Calculated properties

clean silver (111) surface, ordered monolayer of the carboxylic acid C3H6O2 (R-COOH → RCOO* + ½ H2, R = ethyl), Γ = 3.97 molecules nm⁻², 2/cell / BEEF-vdW on rev-vdW-DF2 geometries (remark: not checked against measurements) / reaction energy per molecule (from the uncoated surface and the gas, negative if favourable): -0.17 eV / work function of the uncoated surface: 4.67 eV
clean ruthenium (10-10) surface, ordered monolayer of the phosphonic acid C8H19O3P (R-PO(OH)2 → RPO3H* + ½ H2, R = octyl), Γ = 3.49 molecules nm⁻², 2/cell / r²SCAN+rVV10 on rev-vdW-DF2 geometries (remark: not checked against measurements) / reaction energy per molecule (from the uncoated surface and the gas, negative if favourable): -3.11 eV / work function of the uncoated surface: 4.83 eV
bare Pt(111), ordered monolayer of the phosphonic acid C8H19O3P (R-PO(OH)2 → RPO3* + H2, R = octyl), 4.28 molecules per nm², 2 per cell / optB88-vdW on rev-vdW-DF2 geometries (remark: not checked against measurements) / reaction energy per molecule (from the uncoated surface and the gas, negative if favourable): -0.75 eV
clean nickel (111) surface, ordered monolayer of the carboxylic acid C12H25NO2 (R-COOH → RCOO* + ½ H2, R = 11-aminoundecyl), Γ = 4.81 molecules nm⁻², 1/cell / rev-vdW-DF2 (remark: not checked against measurements) / reaction energy per molecule (from the uncoated surface and the gas, negative if favourable): -1.85 eV / reaction energy per area (from the uncoated surface and the gas, negative if favourable): -8.9 eV/nm² / work function of the uncoated surface: 5.36 eV
rutile TiO2, clean (110) surface, ordered monolayer of C6H6O (R-OH → RO* + H*, R = phenyl, H* on a surface anion), Γ = 5.23 molecules nm⁻², 2/cell / BEEF-vdW on rev-vdW-DF2 geometries (remark: not checked against measurements; sensitive to the slab's thickness; not every molecule is bonded to the surface; protons moved, so the layer isn't quite the equation's product) / reaction energy per molecule (from the uncoated surface and the gas, negative if favourable): -0.75 eV
clean aluminum (111) surface, ordered monolayer of the phosphonic acid C18H39O3P (R-PO(OH)2 → RPO3H* + ½ H2, R = octadecyl), Γ = 3.63 molecules nm⁻², 1/cell / optB88-vdW on rev-vdW-DF2 geometries (remark: not checked against measurements; a thicker slab binds a little more weakly) / reaction energy per molecule (from the uncoated surface and the gas, negative if favourable): -4.75 eV
rutile SnO2, clean (110) surface, ordered monolayer of the phosphonic acid C11H25O4P (R-PO(OH)2 → RPO3H* + H*, R = 11-hydroxyundecyl, H* on a surface anion), Γ = 3.11 molecules nm⁻², 2/cell / BEEF-vdW on rev-vdW-DF2 geometries (remark: not checked against measurements; sensitive to the slab's thickness; a proton has passed between the heads, so the equation gives their average form) / reaction energy per molecule (from the uncoated surface and the gas, negative if favourable): -3.46 eV
bare (10-10)-oriented GaN surface, ordered monolayer of the phosphonic acid C11H25O3P (R-PO(OH)2 → RPO3H* + H*, R = undecyl, H* on a surface anion), Γ = 3.04 molecules nm⁻², 1/cell / r²SCAN+rVV10 on rev-vdW-DF2 geometries (remark: not checked against measurements; protons moved, so the layer isn't quite the equation's product) / reaction energy per molecule (from the uncoated surface and the gas, negative if favourable): -6.36 eV
bare Cu(100), ordered monolayer of the alcohol C8H18O (R-OH → RO* + ½ H2, R = octyl), 5.26 molecules per nm², 2 per cell / optB88-vdW on rev-vdW-DF2 geometries (remark: not checked against measurements) / reaction energy per molecule (from the uncoated surface and the gas, negative if favourable): -1.36 eV
bare wurtzite ZnO(10-10), ordered monolayer of the phosphonic acid C11H23O3P (R-PO(OH)2 → RPO3H* + H*, R = undec-10-enyl, H* on a surface anion), 2.98 molecules per nm², 1 per cell / optB88-vdW on rev-vdW-DF2 geometries (remark: not checked against measurements) / reaction energy per molecule (from the uncoated surface and the gas, negative if favourable): -4.41 eV
bare (10-10)-oriented AlN surface, ordered monolayer of the alcohol C12H26O (R-OH → RO* + H*, R = dodecyl, H* on a surface anion), Γ = 2.59 molecules nm⁻², 2/cell / rev-vdW-DF2 (remark: not checked against measurements) / reaction energy per molecule (from the uncoated surface and the gas, negative if favourable): -4.04 eV / reaction energy per area (from the uncoated surface and the gas, negative if favourable): -10.5 eV/nm²
bare tetragonal W2N(001), of the β-Mo2N type, ordered monolayer of the phosphonic acid C6H7O3P (R-PO(OH)2 → RPO3H* + ½ H2, R = phenyl), Γ = 3.64 molecules nm⁻², 2/cell / r²SCAN+rVV10 on rev-vdW-DF2 geometries (remark: not checked against measurements; the uncoated surface has a lower, rebuilt form) / reaction energy per molecule (from the uncoated surface and the gas, negative if favourable): -4.17 eV
α-quartz SiO2(0001) with 9.7 geminal silanols per nm², ordered monolayer of the aminosilane C10H16F9NSi (O-H* + R-SiMe2(NMe2) → O-SiMe2R* + HNMe2, R = 1H,1H,2H,2H-perfluorohexyl), 2.44 molecules per nm², 2 per cell / rev-vdW-DF2 (remark: not checked against measurements) / reaction energy per molecule (from the uncoated surface and the gas, negative if favourable): -0.83 eV / reaction energy per area (from the uncoated surface and the gas, negative if favourable): -2.0 eV/nm²
bare Ti(0001), ordered monolayer of the phosphonic acid C4H11O3P (R-PO(OH)2 → RPO3H* + ½ H2, R = butyl), 4.49 molecules per nm², 1 per cell / optB88-vdW on rev-vdW-DF2 geometries (remark: not checked against measurements; r2SCAN+rVV10's magnetism here may be an artefact; without spin, though the layer may be magnetic) / reaction energy per molecule (from the uncoated surface and the gas, negative if favourable): -4.39 eV
bare (110)-oriented RuO2 surface, ordered monolayer of the thiol C6H6S (R-SH → RS* + H*, R = phenyl, H* on a surface anion), Γ = 2.55 molecules nm⁻², 1/cell / optB88-vdW on rev-vdW-DF2 geometries (remark: not checked against measurements; r2SCAN+rVV10's magnetism here may be an artefact; without spin, though the layer may be magnetic) / reaction energy per molecule (from the uncoated surface and the gas, negative if favourable): -2.74 eV
bare La2O3(0001) in its hexagonal polymorph, ordered monolayer of the sulfonic acid C6H6O3S (R-SO3H → RSO3* + H*, R = phenyl, H* on a surface anion), Γ = 3.74 molecules nm⁻², 2/cell / rev-vdW-DF2 (remark: not checked against measurements; includes a rearrangement of the surface) / reaction energy per molecule (from the uncoated surface and the gas, negative if favourable): -2.84 eV / reaction energy per area (from the uncoated surface and the gas, negative if favourable): -10.6 eV/nm²